Formula  Symmetry  Method  Voigt–Reuss–Hill shear modulus [GPa]  Young's modulus (Voigt–Reuss–Hill average) [GPa]  Stiffness matrix element C11 [GPa]  Stiffness matrix element C12 [GPa]  Stiffness matrix element C13 [GPa]
CdCl2  I-42d  DFT (PBE)  2.05  5.22  5.58  1.44  5.23